First-principles data

[r2SCAN meta-GGA] GaAl2N3(100) (space group I-4m2), 4.7 Å thick film: EA = 3.55 eV
[DFT (PBEsol)] orthorhombic ZnSnN2 (space group Pna21), (100) surface, 8.8 Å film: EA = 4.88 eV
[HSEsol] In2AlNP2(010) (space group Imm2), 9.8 Å thick film: EA = 4.21 eV
[r2SCAN meta-GGA] Ca2PbI6 (space group P-31m), freestanding sheet, 1 ML: EA = 2.82 eV
[r2SCAN meta-GGA] RhNbO4(001) (space group P2/c), 5.1 Å thick film: EA = 5.25 eV
[HSEsol] NaIrS2(10-10) (space group P-3m1), 12.6 Å thick film: EA = 3.94 eV
[HSE06 hybrid DFT] NaBaAgSnSe4(100) (space group I-4), 11.1 Å thick film: EA = 3.88 eV
[optB88-vdW] Hf2SnS6 (space group P-31m), freestanding sheet, 3L: EA = 6.18 eV
[AM05] Ba2Hf3O8(110) (space group C2/m), 5.7 Å thick film: EA = 0.99 eV
[DFT (PBEsol)] Ca6SeTe5(010) (space group C2/m), 13.2 Å thick film: EA = 3.12 eV
[DFT-LDA] MgGeN2(110) (space group I-42d), 10.0 Å thick film: EA = 3.56 eV
[HSE06 hybrid DFT] PbAt2 (space group P6_3mc), freestanding sheet, 1 ML: EA = 3.66 eV
[r2SCAN+SOC] MgCdSSe(110) (space group P4/mmm), 10.9 Å thick film: EA = 4.58 eV
[BEEF-vdW] Zn4SSe3(010) (space group Cm), 9.8 Å thick film: EA = 4.11 eV
[HISS] CaMgP2Se6, freestanding sheet: EA = 3.68 eV
[r2SCAN meta-GGA] Zr2Pt2GaBi(110) (space group I-42d), 11.2 Å thick film: EA = 3.94 eV